DFT results

LDA gives As on the Te site (As_Te) (site 3 of 3) in monoclinic Cd4ZnSe2Te3 (C2) (1 in every 9 substituted) (remark: doubtful: it includes the strain energy of another functional's geometry) a substitutional energy of 1.26 eV.
HSE gives the (10-10) face of hexagonal YNiIn (P-62m) (slab thickness = 19.1 Å) a calculated E_g of 0.00 eV.
GGA-PBEsol predicts that hexagonal Ca5Ir3S9O3 (P-62m) has a formation energy from the elements of -1.18 eV atom⁻¹.
TM predicts that tetragonal In2GaAlSb4 (P-4m2) has a calculated largest gap near E_F of 0.302 eV and a calculated HOMO-LUMO energy gap ΔE_HL of 0.302 eV.